Calculated properties

Compound, System, Method, Remark, Result
bare TiN(100) surface, "reaction CCTBA → Co2(CO)5(C6H10)* + CO* (CCTBA = dicobalt hexacarbonyl tert-butylacetylene) at a full inhibitor layer of aniline (bound by aniline → C6H6N* + ½ H2; 4.5 per nm²), less one molecule per cell,, 10 Pa gas pressure, 1.78 nm² cell", transition-state theory on optB88-vdW//r2SCAN+rVV10, not checked against measurements; with estimated vibrations, "Arrhenius activation energy at 250 °C, relative to the adsorbed state 1.42 eV; log10 of the first-order rate constant for reaction of the adsorbed species, in s⁻¹, at 250 °C -0.8; log10(k_rev/s⁻¹) at 250 °C 12.5; log10 of the forward turnover frequency in s⁻¹ at 250 °C, neglecting the reverse reaction -6.3"
"native oxide of molybdenum, modeled as amorphous MoO3 with 4.1 OH per nm²", "reaction C6H6N* + H2 → aniline + H* at a full inhibitor layer of aniline (bound by aniline + OH* → C6H6N* + H2O; 2.7 per nm²), 10 Pa gas pressure, 1.46 nm² cell", transition-state theory on r2SCAN+rVV10, this method missed its lab check on layers' densities and losses; a lower path may exist; a structure isn't fully relaxed; one patch of a glass that a learned potential made, "Arrhenius activation energy at 250 °C, relative to the adsorbed state 1.82 eV; log10(A / s⁻¹) for the reaction from the adsorbed state at 250 °C 9.8; log10 of the first-order rate constant for reaction of the adsorbed species, in s⁻¹, at 250 °C -7.8; log10(k_rev/s⁻¹) at 250 °C 1.5; log10 of the fraction of impinging molecules that react at 250 °C -20.1"
OH-terminated hexagonal La2O3(0001) at a coverage of 10.0 OH nm⁻², "reaction O-H* + HfCl4 → O-HfCl3* + HCl at a full inhibitor layer of butanethiol (bound by BuSH + OH* → C4H9S* + H2O; 5.8 per nm²), less one molecule per cell,, 10 Pa gas pressure, 1.20 nm² cell", transition-state theory on HSE06-D3(BJ)//r2SCAN+rVV10, "not checked against measurements; from a constrained structure, not a true saddle; the slab has a lower form; the surface has many forms, and lower ones may exist; the true top may be higher; with estimated vibrations", "Arrhenius activation energy at 250 °C, relative to the adsorbed state 0.26 eV; log10 of the first-order rate constant for reaction of the adsorbed species, in s⁻¹, at 250 °C 9.7; log10 of the fraction of impinging molecules that react at 250 °C -1.5"
"Cl/NH-terminated β-Si3N4(0001) (6.0 Cl nm⁻², 6.0 NH nm⁻²)", "reaction Cl* + Hf(NEtMe)4 → NEtMe* + HfCl(NEtMe)3 (Hf(NEtMe)4 = tetrakis(ethylmethylamido)hafnium), 10 Pa gas pressure, 1.50 nm² cell", transition-state theory on ωB97M-V//r2SCAN+rVV10, r2SCAN+rVV10 missed its lab check on sticking probabilities, "Arrhenius activation energy at 250 °C, relative to the adsorbed state 2.40 eV; log10 of the first-order rate constant for reaction of the adsorbed species, in s⁻¹, at 250 °C -14.8; log10(k_rev/s⁻¹) at 250 °C -21.5; log10 of the fraction of impinging molecules that react at 250 °C -27.0"
bare Mo(110), "reaction Ru(cymene)(chd) → C16H21Ru* + H* (by C-H scission; Ru(cymene)(chd) = (1,3-cyclohexadiene)(p-cymene)ruthenium), 1.12 nm² cell, gas at 10 Pa", transition-state theory on r2SCAN+rVV10, this method missed its lab check on sticking probabilities; crowded by its periodic images; the adsorbed molecule has a nearly broken bond, "Arrhenius activation energy at 250 °C, relative to the adsorbed state 1.65 eV; log10(A / s⁻¹) for the reaction from the adsorbed state at 250 °C 12.8; log10 of the first-order rate constant for reaction of the adsorbed species, in s⁻¹, at 250 °C -3.1"
amorphous SiO2 with 4.1 OH per 100 Å² of surface, "reaction OH* + Si(OH)(OtBu)3 → C12H27O4Si* + H2O (Si(OH)(OtBu)3 = tris(tert-butoxy)(hydroxy)silane) at a full inhibitor layer of (dimethylamino)trimethylsilane (bound by SiMe3(NMe2) + H* → SiC3H9* + C2H7N; 2.8 per nm²), 10 Pa gas pressure, 1.45 nm² cell", transition-state theory on ωB97M-V//r2SCAN+rVV10, not checked against measurements; one patch of a glass that a learned potential made; the slab has a lower form; with estimated vibrations, "Arrhenius activation energy at 250 °C, relative to the adsorbed state 2.53 eV; log10 of the first-order rate constant for reaction of the adsorbed species, in s⁻¹, at 250 °C -11.8; log10 of the fraction of impinging molecules that react at 250 °C -24.6"
Cu2O(100) with 5.6 bridging OH/nm² (model of native copper oxide), "reaction Ru(EtCp)2 → C14H17Ru* + H* (by C-H scission, and then H2O leaves to the gas; Ru(EtCp)2 = bis(ethylcyclopentadienyl)ruthenium) at a full inhibitor layer of 3-hexyne (bound by hexyne + H* → C6H11*; 2.8 per nm²), less one molecule per cell,, 10 Pa gas pressure, 1.43 nm² cell", transition-state theory on HSE06-D3(BJ)//r2SCAN+rVV10, not checked against measurements; with estimated vibrations, "Arrhenius activation energy at 250 °C, relative to the adsorbed state 1.44 eV; log10 of the first-order rate constant for reaction of the adsorbed species, in s⁻¹, at 250 °C -0.4; log10 of the fraction of impinging molecules that react at 250 °C -8.3"
"Ru (0001), bare", "reaction Ru(EtCp)2 → C14H17Ru* + H* (by C-H scission; Ru(EtCp)2 = bis(ethylcyclopentadienyl)ruthenium) at a full inhibitor layer of (dimethylamino)dimethyl(octyl)silane (bound by SiMe2(nOct)(NMe2) → SiC12H28N* + ½ H2; 1.9 per nm²), 10 Pa gas pressure, 1.57 nm² cell", transition-state theory on optB88-vdW//r2SCAN+rVV10, not checked against measurements; with estimated vibrations, "Arrhenius activation energy at 250 °C, relative to the adsorbed state 1.19 eV; log10 of the first-order rate constant for reaction of the adsorbed species, in s⁻¹, at 250 °C 1.4; log10(k_rev/s⁻¹) at 250 °C 7.0; log10 of the fraction of impinging molecules that react at 250 °C -3.8"
bare Co(0001), "reaction Ru(cymene)(chd) → Ru(cymene)* + chd* (Ru(cymene)(chd) = (1,3-cyclohexadiene)(p-cymene)ruthenium), 1.47 nm² cell, gas at 10 Pa", transition-state theory on rev-vdW-DF2//r2SCAN+rVV10, "this method missed its lab check on sticking probabilities; a lower, reacted state exists", "Arrhenius activation energy at 250 °C, relative to the adsorbed state 0.96 eV; log10 of the first-order rate constant for reaction of the adsorbed species, in s⁻¹, at 250 °C 4.6; log10(k_rev/s⁻¹) at 250 °C -10.6; log10 of the fraction of impinging molecules that react at 250 °C -2.9"
OH-covered wurtzite CoO(0001) (5.7 bridging OH/nm²) as a model for the native oxide on Co, "reaction MoO2Cl2 → MoO2Cl* + Cl* at a full inhibitor layer of aniline (bound by aniline + OH* → C6H6N* + H2O; 3.6 per nm²), less one molecule per cell,, 10 Pa gas pressure, 1.40 nm² cell", transition-state theory on optB88-vdW//r2SCAN+rVV10, "not checked against measurements; from a constrained structure, not a true saddle; its electronic state is in doubt; the constraint may raise the top; this method nearly closes the oxide's gap; with estimated vibrations", "Arrhenius activation energy at 400 °C, relative to the adsorbed state 0.21 eV; log10 of the first-order rate constant for reaction of the adsorbed species, in s⁻¹, at 400 °C 11.6; log10 of the fraction of impinging molecules that react at 400 °C 0.0"
bare Cu(100), "reaction MoCl5 → MoCl4* + Cl* at a full inhibitor layer of (dimethylamino)trimethylsilane (bound by SiMe3(NMe2) → SiC5H14N* + ½ H2; 2.0 per nm²), less one molecule per cell,, 1.01 nm² cell, gas at 10 Pa", transition-state theory on r2SCAN+rVV10, not checked against measurements; with estimated vibrations, "Arrhenius activation energy at 400 °C, relative to the adsorbed state 0.48 eV; log10(A / s⁻¹) for the reaction from the adsorbed state at 400 °C 13.2; log10 of the first-order rate constant for reaction of the adsorbed species, in s⁻¹, at 400 °C 9.6; log10(k_rev/s⁻¹) at 400 °C 10.9; log10 of the forward turnover frequency in s⁻¹ at 400 °C, neglecting the reverse reaction 4.1"
"W (110), bare", "reaction MoO2(acac)2 → C10H13MoO6* + H* (by C-H scission; MoO2(acac)2 = bis(acetylacetonato)dioxomolybdenum) at a full inhibitor layer of acetic acid (bound by AcOH → C2H3O2* + ½ H2; 7.4 per nm²), 10 Pa gas pressure, 1.48 nm² cell", transition-state theory on rev-vdW-DF2//r2SCAN+rVV10, "not checked against measurements; from a constrained structure, not a true saddle; the inhibitors move aside, over an unknown barrier; with estimated vibrations", "Arrhenius activation energy at 250 °C, relative to the adsorbed state 3.78 eV; log10 of the first-order rate constant for reaction of the adsorbed species, in s⁻¹, at 250 °C -27.7; log10 of the fraction of impinging molecules that react at 250 °C -40.6"
adsorbate-free amorphous HfO2, "reaction O-[C3H9Si]* + Hf(NMe2)4 → O-Hf(NMe2)3* + [C3H9Si]NMe2 (Hf(NMe2)4 = tetrakis(dimethylamido)hafnium) at a full inhibitor layer of (dimethylamino)trimethylsilane (bound by SiMe3(NMe2) → SiC3H9* + C2H6N*; 0.8 per nm²), 10 Pa gas pressure, 1.19 nm² cell", transition-state theory on HSE06-D3(BJ)//r2SCAN+rVV10, not checked against measurements; one patch of a glass that a learned potential made; with estimated vibrations, "Arrhenius activation energy at 250 °C, relative to the adsorbed state 1.37 eV; log10 of the first-order rate constant for reaction of the adsorbed species, in s⁻¹, at 250 °C -0.1; log10(k_rev/s⁻¹) at 250 °C -1.9; log10 of the fraction of impinging molecules that react at 250 °C -6.5"
"bare cubic TaN(100), distorted", "reaction HfCp(OMe)3 → C8H13HfO3* + H* (by C-H scission, on the surface's metal atoms; HfCp(OMe)3 = (cyclopentadienyl)trimethoxohafnium), 10 Pa gas pressure, 1.54 nm² cell", transition-state theory on rev-vdW-DF2//r2SCAN+rVV10, this method missed its lab check on sticking probabilities; a structure isn't fully relaxed; its electronic state is in doubt; the ideal slab's distortion is peculiar to this cell; with estimated vibrations, "Arrhenius activation energy at 250 °C, relative to the adsorbed state 1.14 eV; log10 of the first-order rate constant for reaction of the adsorbed species, in s⁻¹, at 250 °C 1.8; log10(k_rev/s⁻¹) at 250 °C -0.1; log10 of the fraction of impinging molecules that react at 250 °C 0.0"
GaN(0001) with three OH and one H2O per four surface Ga atoms, "reaction Ru(tmm)(CO)3 → Ru(tmm)(CO)2* + CO (Ru(tmm)(CO)3 = tricarbonyl(trimethylenemethane)ruthenium), 10 Pa gas pressure, 1.05 nm² cell", transition-state theory on HSE06-D3(BJ)//r2SCAN+rVV10, r2SCAN+rVV10 missed its lab check on sticking probabilities; the polar slab has an unscreened field; the slab has a lower form, "Arrhenius activation energy at 250 °C, relative to the adsorbed state 1.70 eV; log10 of the first-order rate constant for reaction of the adsorbed species, in s⁻¹, at 250 °C -3.3; log10(k_rev/s⁻¹) at 250 °C 8.1; log10 of the fraction of impinging molecules that react at 250 °C -16.2"
clean C54-TiSi2(001), "reaction Ru(PhEt)(Et-chd) → C16H21Ru* + H* (by C-H scission, with further changes of bonds; Ru(PhEt)(Et-chd) = (1-ethyl-1,4-cyclohexadiene)(ethylbenzene)ruthenium), 10 Pa gas pressure, 1.57 nm² cell", transition-state theory on optB88-vdW//r2SCAN+rVV10, r2SCAN+rVV10 missed its lab check on sticking probabilities; a lower path may exist; crowded by its periodic images; other bonds change too; the adsorbed molecule has a nearly broken bond; the slab has a lower form, "Arrhenius activation energy at 250 °C, relative to the adsorbed state 0.64 eV; log10 of the first-order rate constant for reaction of the adsorbed species, in s⁻¹, at 250 °C 5.8"
H-terminated Si0.5Ge0.5(100)-(2×1) (one H per dimer atom), "reaction Ru(dmbd)(CO)3 → Ru(dmbd)(CO)2* + CO (Ru(dmbd)(CO)3 = tricarbonyl(2,3-dimethylbutadiene)ruthenium), 10 Pa gas pressure, 1.22 nm² cell", transition-state theory on ωB97M-V//r2SCAN+rVV10, r2SCAN+rVV10 missed its lab check on sticking probabilities; one random arrangement of the alloy; with estimated vibrations, "Arrhenius activation energy at 250 °C, relative to the adsorbed state 1.66 eV; log10 of the first-order rate constant for reaction of the adsorbed species, in s⁻¹, at 250 °C -2.3; log10(k_rev/s⁻¹) at 250 °C 2.1; log10 of the fraction of impinging molecules that react at 250 °C -14.5"
"Si(100)-(2×1), with one NH2 and one H on each dimer, and every NH2 on the same side of the row", "reaction N-H* + MoCl5 → N-MoCl4* + HCl, 1.18 nm² cell, gas at 10 Pa", transition-state theory on r2SCAN+rVV10, this method missed its lab check on sticking probabilities; a higher saddle may lie on the way; includes a rearrangement of the surface; the adsorbed molecule has a nearly broken bond; the saddle covers only part of the step; the saddle may be that of another motion, "Arrhenius activation energy at 250 °C, relative to the adsorbed state 0.90 eV; log10(A / s⁻¹) for the reaction from the adsorbed state at 250 °C 11.6; log10 of the first-order rate constant for reaction of the adsorbed species, in s⁻¹, at 250 °C 3.0"
bare TiC(100), "reaction RuCp2 → C10H9Ru* + H* (by C-H scission; RuCp2 = bis(cyclopentadienyl)ruthenium), 1.21 nm² cell, gas at 10 Pa", transition-state theory on r2SCAN+rVV10, this method missed its lab check on sticking probabilities, "Arrhenius activation energy at 250 °C, relative to the adsorbed state 0.83 eV; log10(A / s⁻¹) for the reaction from the adsorbed state at 250 °C 12.2; log10 of the first-order rate constant for reaction of the adsorbed species, in s⁻¹, at 250 °C 4.2; log10(k_rev/s⁻¹) at 250 °C -3.1; log10 of the forward turnover frequency in s⁻¹ at 250 °C, neglecting the reverse reaction -2.0"
"amorphous TiO2 with 4.1 OH per nm², carrying the product of O-H* + Ru(chd)(CO)3 → O-Ru(CO)3(chd·H)*", "reaction Ru(CO)3(chd·H)* + H2 → RuH(CO)3* + chd·H2, 10 Pa gas pressure, 1.46 nm² cell", transition-state theory on optB88-vdW//r2SCAN+rVV10, not checked against measurements; one patch of a glass that a learned potential made, "Arrhenius activation energy at 250 °C, relative to the adsorbed state 1.14 eV; log10 of the first-order rate constant for reaction of the adsorbed species, in s⁻¹, at 250 °C 1.2; log10(k_rev/s⁻¹) at 250 °C 5.7; E_A (Arrhenius) for volatile product desorption at 250 °C 0.83 eV; log10 k in s⁻¹ for the product desorption step at 250 °C 8.8; log10 of the fraction of impinging molecules that react at 250 °C -12.4"
hydroxylated wurtzite ZnO(0001) (5.6 bridging OH/nm²), "reaction [C4H9S]* + Ru(EtCp)2 → EtCp* + [C4H9S]Ru(EtCp) (Ru(EtCp)2 = bis(ethylcyclopentadienyl)ruthenium) at a full inhibitor layer of butanethiol (bound by BuSH + OH* → C4H9S* + H2O; 5.5 per nm²), 10 Pa gas pressure, 1.44 nm² cell", transition-state theory on r2SCAN+rVV10, "not checked against measurements; from a constrained structure, not a true saddle; the polar slab has an unscreened field; with estimated vibrations", "Arrhenius activation energy at 250 °C, relative to the adsorbed state 8.49 eV; log10(A / s⁻¹) for the reaction from the adsorbed state at 250 °C 13.6; log10 of the first-order rate constant for reaction of the adsorbed species, in s⁻¹, at 250 °C -68.2; log10 of the fraction of impinging molecules that react at 250 °C -82.8"
"Pt (111), bare", "reaction C6H9* + H2O → hexyne + OH* at a full inhibitor layer of 3-hexyne (bound by hexyne → C6H9* + ½ H2; 3.0 per nm²), 10 Pa gas pressure, 1.67 nm² cell", transition-state theory on optB88-vdW//r2SCAN+rVV10, r2SCAN+rVV10 missed its lab check on layers' densities and losses, "Arrhenius activation energy at 250 °C, relative to the adsorbed state 1.70 eV; log10 of the first-order rate constant for reaction of the adsorbed species, in s⁻¹, at 250 °C -6.3; log10(k_rev/s⁻¹) at 250 °C 2.4; E_A (Arrhenius) for volatile product desorption at 250 °C 1.63 eV; log10 k in s⁻¹ for the product desorption step at 250 °C 5.1; log10 of the fraction of impinging molecules that react at 250 °C -18.4"
"bare CoSi2(111), ending in a Si-Co-Si trilayer", "reaction MoCl5 → MoCl4* + Cl*, 1.10 nm² cell, gas at 10 Pa", transition-state theory on r2SCAN+rVV10, "this method missed its lab check on sticking probabilities; a lower, reacted state exists", "Arrhenius activation energy at 250 °C, relative to the adsorbed state 0.12 eV; log10(A / s⁻¹) for the reaction from the adsorbed state at 250 °C 12.5; log10 of the first-order rate constant for reaction of the adsorbed species, in s⁻¹, at 250 °C 11.3; log10(k_rev/s⁻¹) at 250 °C 9.7; log10 of the forward turnover frequency in s⁻¹ at 250 °C, neglecting the reverse reaction 4.1"